First-principles data

An antimony dopant on a titanium site in NiAs-type TiSe (P6_3/mmc) (on 1 of 18 sublattice sites) was studied in vdW-DF-cx, where its density of states within about 0.4 eV of the Fermi energy equals 0.795 states/eV per atom.
M'-GdTaO4 was studied in PBE0, where its calculated width of the largest electronic gap close to EF equals 6.489 eV, its calculated energy of the lowest unoccupied state relative to the highest occupied state equals 6.489 eV and its largest atomic spin magnetic moment equals 6.843 μ_B.
Within DFT (LDA), Ag substituting for Pt in RuPt2Al4 (R-3m) (1 in 8) (remark: doubtful: it includes the strain energy of another functional's geometry) is found to have an energy of substitution of 2.09 eV.
Within rVV10, Pd2TeSeO6 (Cm) is found to have a formation energy of -0.76 eV/atom.
The (001) surface of Pt4Sn (Imma) (22.0 Å film) was studied in rMS-RPBEl, where its density of states within about 0.2 eV of the Fermi energy equals 0.774 states/eV per atom.
Within DFT-r2SCAN, HfTa2NbC4 (R3m) is found to have an a of 3.186 angstrom, a c lattice constant of 31.26 angstrom, a ρ of 12.35 g/cm³, an avg. NN distance rNN of 2.243 angstrom and a closest atom–atom distance of 2.226 angstrom.
Within DFT-PBEsol, Ru3PtGa4 (R-3m) is found to have a density of states within about 0.4 eV of the Fermi energy of 0.416 states/eV per atom.
ThTlAuSe3 (Cmcm) was studied in DFT-r2SCAN (remark: doubtful: it includes the strain energy of another functional's geometry), where its formation energy equals -1.17 eV/atom.
Within DFT-PBEsol, a (010)-oriented LuBiO4 surface (C2/c) (film 5.5 angstroms in thickness) is found to have an ionisation energy of 6.93 eV.
Mg5ZnO6 (P4/mmm) was studied in DFT-HSE06, where its calculated width of the largest electronic gap close to EF equals 4.720 eV and its calculated energy of the lowest unoccupied state relative to the highest occupied state equals 4.720 eV.
A 2D sheet of BiSbSeTe2 (Cm) (1 monolayer) was studied in DFT (LDA) (remark: doubtful: it includes the strain energy of another functional's geometry), where its formation energy equals -0.14 eV/atom.
A gold dopant on a silicon site in Mg2SiO4 (Cmc2_1) (on 1 of 10 sublattice sites) was studied in DFT (LDA), where its cell spin magnetic moment equals 1.001 μ_B and its largest atomic spin magnetic moment equals 0.393 μ_B.
A nickel dopant on a ruthenium site in YRuIrB2 (I-4m2) (on 1 of 5 sublattice sites) was studied in DFT-r2SCAN, where its density of states within about 0.4 eV of the Fermi energy equals 0.289 states/eV per atom.
Within PET-OMAD-S (machine-learned potential), a (010)-oriented ordered Sc0.5Ga0.5N surface (C2/m) (film 4.6 angstroms in thickness) (remark: doubtful: the cell's symmetry or starting geometry may have kept it from a lower structure) is found to have a specific surface energy of 2.57 J m-2.
a (010)-oriented SrCa5Se6 surface (C2/m) (film 18.9 angstroms in thickness) was studied in HISS (remark: doubtful: it includes the strain energy of another functional's geometry), where its specific surface energy equals 0.90 J m-2.
Ga2SSe2 (Imm2) was studied in DSH, where its calculated width of the largest electronic gap close to EF equals 2.878 eV and its calculated energy of the lowest unoccupied state relative to the highest occupied state equals 2.878 eV.